Calculated properties

* Nb2 Pd3 Pt3 in Pmmm: DFT-r2SCAN volume 15 A^3/atom